Computed values

Q: What does ωB97M-V//ωB97X-D3(BJ) give for gaseous Mo(CO)4(PH3)⁻ (anion of: tetracarbonyl(phosphine)molybdenum)?
A: The ground-state spin multiplicity is 2.

Q: What does ωB97M-V//ωB97X-D3(BJ) give for gaseous TeCl⁻ (anion of: tellurium monochloride)?
A: The ground-state spin multiplicity is 1.

Q: What does ωB97M-V//ωB97X-D3(BJ) give for gaseous Au(CO)⁺ (cation of: carbonylgold)?
A: The ground-state spin multiplicity is 1.

Q: What does ωB97M-V//ωB97X-D3(BJ) give for gaseous RuCl3(OH)⁺ (cation of: trichloro(hydroxo)ruthenium)?
A: The ground-state spin multiplicity is 2.

Task: estimate the ωB97M-V//ωB97X-D3(BJ) result for gaseous W(OMe)3 (name: trimethoxotungsten).
Answer: ground-state spin multiplicity 2

Task: estimate the ωB97M-V//ωB97X-D3(BJ) result for gaseous Mo(O)Et (name: ethyloxomolybdenum).
Answer: ground-state spin multiplicity 4

Task: estimate the ωB97M-V//ωB97X-D3(BJ) result for gaseous Ti(SH)⁺ (cation of: (sulfanyl)titanium).
Answer: ground-state spin multiplicity 3

Task: estimate the ωB97M-V//ωB97X-D3(BJ) result for gaseous BrNO (name: nitrosyl bromide).
Answer: ground-state spin multiplicity 1

Q: What does ωB97M-V//ωB97X-D3(BJ) give for gaseous IrI(CO)2 (name: dicarbonyliodoiridium)?
A: The ground-state spin multiplicity is 1.

Task: estimate the ωB97M-V//ωB97X-D3(BJ) result for gaseous Mo(EtCp)(NO)⁻ (anion of: (ethylcyclopentadienyl)(nitrosyl)molybdenum).
Answer: ground-state spin multiplicity 4

Q: What does ωB97M-V//ωB97X-D3(BJ) give for gaseous Ta(NEtMe)2⁻ (anion of: bis(ethylmethylamido)tantalum) (remark: a ground state's spin is unsure)?
A: The ground-state spin multiplicity is 3.

Task: estimate the ωB97M-V//ωB97X-D3(BJ) result for gaseous TaF2Cl2⁻ (anion of: dichlorodifluorotantalum).
Answer: ground-state spin multiplicity 1

Q: What does ωB97M-V//PBE0-D3(BJ) give for gaseous WCp(CO)2(NO)?
A: The ground-state spin multiplicity is 1.

Q: What does ωB97M-V//ωB97X-D3(BJ) give for gaseous S2 (name: disulfur)?
A: The ground-state spin multiplicity is 3.

Task: estimate the ωB97M-V//ωB97X-D3(BJ) result for gaseous FeCp(CO)2⁺ (cation of: dicarbonyl(cyclopentadienyl)iron).
Answer: ground-state spin multiplicity 3

Task: estimate the ωB97M-V//ωB97X-D3(BJ) result for gaseous Mo(OSi(OH)(OSiH3)2)Cl4.
Answer: ground-state spin multiplicity 2